First-principles data

Q: What does PBE0-D3(BJ)//ωB97X-D3(BJ) give for the gas-phase dissociative electron attachment e⁻ + SiH2Ph → SiHPh + H⁻ (remark: not checked against measurements)?
A: The thermodynamic energy threshold E$_{thr}$ at 0 K is 2.29 eV.

Q: What does PBE0-D3(BJ)//ωB97X-D3(BJ) give for the gas-phase DEA reaction e⁻ + MoH → Mo + H⁻ (remark: not checked against measurements)?
A: The thermodynamic energy threshold E$_{thr}$ at 0 K is 1.67 eV.

Q: What does ωB97M-V//ωB97X-D3(BJ) give for the gas-phase ion-pair formation e⁻ + LaCl2(OiPr) → LaCl(OiPr)⁺ + Cl⁻ + e⁻ (remark: not checked against measurements)?
A: The thermodynamic energy threshold E$_{thr}$ at 0 K is 6.95 eV.

Q: What does PBE0-D3(BJ)//ωB97X-D3(BJ) give for the gas-phase ion-pair formation e⁻ + InMe2(OPh) → InMe(OPh)⁺ + CH3⁻ + e⁻ (remark: not checked against measurements)?
A: The thermodynamic energy threshold E$_{thr}$ at 0 K is 9.31 eV.

Q: What does CCSD(T)//ωB97X-D3(BJ) give for the gas-phase dissociative ionization e⁻ + Zr(SiH3)Cl3 → Zr(SiH3)Cl2 + Cl⁺ + 2 e⁻ (remark: not checked against measurements)?
A: The thermodynamic energy threshold E$_{thr}$ at 0 K is 18.04 eV.

Task: estimate the CCSD(T)//ωB97X-D3(BJ) result for the gas-phase dissociative electron attachment e⁻ + AuCl(CNMe) → Au(CNMe)⁻ (as loosely held pieces) + Cl (CNMe: methyl isocyanide) (remark: not checked against measurements).
Answer: thermodynamic energy threshold E$_{thr}$ at 0 K 2.85 eV

Task: estimate the PBE0-D3(BJ)//ωB97X-D3(BJ) result for the O-loss channel forming Mo(O)HCl⁻ in DEA to gaseous MoO$_{2}$HCl (remark: not checked against measurements).
Answer: thermodynamic energy threshold E$_{thr}$ at 0 K 4.49 eV

Q: What does ωB97M-V//ωB97X-D3(BJ) give for the gas-phase dissociative electron attachment e⁻ + Mo(NtBu)2Me2 → Mo(NtBu)Me2 + NtBu⁻ (remark: not checked against measurements; the double hybrid and the other functionals disagree)?
A: The thermodynamic energy threshold E$_{thr}$ at 0 K is 4.65 eV.

Task: estimate the ωB97M-V//ωB97X-D3(BJ) result for the ionizing electron–Y(OH)$_{3}$ collision producing Y(OH)$_{2}$ + OH⁺ + 2e in the gas phase (remark: not checked against measurements).
Answer: thermodynamic energy threshold E$_{thr}$ at 0 K 18.33 eV

Q: What does B2GP-PLYP-D3(BJ)//ωB97X-D3(BJ) give for the gas-phase dissociative electron attachment e⁻ + VOBr2 → VOBr⁻ + Br (remark: not checked against measurements)?
A: The thermodynamic energy threshold E$_{thr}$ at 0 K is 1.97 eV.

Q: What does B2GP-PLYP-D3(BJ)//ωB97X-D3(BJ) give for the gas-phase dissociative ionization e⁻ + HfOI2 → HfOI + I⁺ + 2 e⁻ (remark: not checked against measurements; includes a large, rough spin-orbit shift)?
A: The thermodynamic energy threshold E$_{thr}$ at 0 K is 13.93 eV.

Task: estimate the B2GP-PLYP-D3(BJ)//ωB97X-D3(BJ) result for the gas-phase dissociative ionization e⁻ + NbOBr3 → NbBr3⁺ + O + 2 e⁻ (remark: not checked against measurements).
Answer: thermodynamic energy threshold E$_{thr}$ at 0 K 15.37 eV

Task: estimate the ωB97M-V//ωB97X-D3(BJ) result for the gas-phase dissociative electron attachment e⁻ + SiF3(NEt2) → SiF2(NEt2) + F⁻ (remark: not checked against measurements).
Answer: thermodynamic energy threshold E$_{thr}$ at 0 K 3.68 eV

Task: estimate the B2GP-PLYP-D3(BJ)//ωB97X-D3(BJ) result for the gas-phase ion-pair formation e⁻ + SiHMe2Cl → SiHMe2⁺ + Cl⁻ + e⁻ (remark: not checked against measurements).
Answer: thermodynamic energy threshold E$_{thr}$ at 0 K 8.03 eV

Q: What does ωB97M-V//ωB97X-D3(BJ) give for the gas-phase ion-pair dissociation e⁻ + BOCl$_{2}$ → BOCl⁺ + Cl⁻ + e⁻ (remark: not checked against measurements)?
A: The thermodynamic energy threshold E$_{thr}$ at 0 K is 9.84 eV.

Q: What does ωB97M-V//ωB97X-D3(BJ) give for the gas-phase ion-pair formation e⁻ + Sr(allyl)2 → Sr(allyl)⁺ + allyl⁻ + e⁻ (remark: not checked against measurements)?
A: The thermodynamic energy threshold E$_{thr}$ at 0 K is 6.88 eV.

Q: What does PBE0-D3(BJ)//ωB97X-D3(BJ) give for the reaction NBr$_{3}$(g) + e⁻ → NBr$_{2}$⁺(g) + Br(g) + 2e⁻ (remark: not checked against measurements)?
A: The thermodynamic energy threshold E$_{thr}$ at 0 K is 10.70 eV.

Q: What does r²SCAN-D4//ωB97X-D3(BJ) give for the gas-phase dissociative ionization e⁻ + Hacnac → CH3NHC(CH2)CHC(O)CH3 + H⁺ + 2 e⁻ (parent molecule: 4-methylamino-3-penten-2-one)?
A: The thermodynamic energy threshold E$_{thr}$ at 0 K is 17.27 eV.

Q: What does PBE0-D3(BJ)//ωB97X-D3(BJ) give for the gas-phase ion-pair formation e⁻ + PhNMe2 → C8H10N⁺ (SMILES [CH2]N(C)c1ccccc1) + H⁻ + e⁻ (parent molecule: N,N-dimethylaniline) (remark: not checked against measurements)?
A: The thermodynamic energy threshold E$_{thr}$ at 0 K is 8.82 eV.

Q: What does r²SCAN-D4//ωB97X-D3(BJ) give for the gas-phase dissociative ionization e⁻ + CHBrI2 → CHBrI + I⁺ + 2 e⁻?
A: The thermodynamic energy threshold E$_{thr}$ at 0 K is 12.10 eV.

Q: What does B2GP-PLYP-D3(BJ)//ωB97X-D3(BJ) give for the gas-phase dissociative electron attachment e⁻ + InMe2(OiPr) → InMe(OiPr)⁻ + CH3 (remark: not checked against measurements)?
A: The thermodynamic energy threshold E$_{thr}$ at 0 K is 0.80 eV.

Q: What does CCSD(T)//ωB97X-D3(BJ) give for the gas-phase dissociative ionization e⁻ + Me2S2 → SMe⁺ + SMe + 2 e⁻ (parent molecule: dimethyl disulfide) (remark: not checked against measurements)?
A: The thermodynamic energy threshold E$_{thr}$ at 0 K is 11.91 eV.

Q: What does ωB97M-V//ωB97X-D3(BJ) give for the ionizing electron–Mg(NCO)$_{2}$ collision producing Mg(NCO) + NCO⁺ + 2e in the gas phase (remark: not checked against measurements)?
A: The thermodynamic energy threshold E$_{thr}$ at 0 K is 16.46 eV.

Task: estimate the PBE0-D3(BJ)//ωB97X-D3(BJ) result for the gas-phase dissociative electron attachment e⁻ + Hf(EtCp)(NMe2) → Hf(EtCp)⁻ + NMe2 (remark: not checked against measurements; a ground state's spin is unsure).
Answer: thermodynamic energy threshold E$_{thr}$ at 0 K 3.29 eV